First-principles data

CsUF6 (R-3) was studied in r2SCAN (remark: doubtful), where its bulk modulus equals 16 GPa. Within r2SCAN, Nb3 Pd1 Ta2 (Cmmm, No. 65) is found to have a bulk modulus of 193 GPa. Ni3CoSn3 (Cm) was studied in MACE-MPA-0 (machine-learned potential), where its bulk modulus equals 107 GPa. Within MACE-MPA-0 (machine-learned potential), Cs1 K3 S2 (Fmmm, No. 69) is found to have a bulk modulus of 16 GPa. Mo1 Ti1 (Fd-3m, No. 227) was studied in PET-OMat-S (machine-learned potential), where its bulk modulus equals 165 GPa. Within PET-OMat-S (machine-learned potential), Mg4 N2 Se1 (Cmcm, No. 63) is found to have a bulk modulus of 88 GPa. Within PBEsol, Al1 Au2 Ga1 S1 Se3 (P1, No. 1) is found to have a bulk modulus of 30 GPa. YAgAl (P-62m) was studied in PBEsol, where its bulk modulus equals 87 GPa.